AsBiPbS₅ [P-1] | GGA-PBEsol | Debye temperature derived from elastic moduli 199.2 K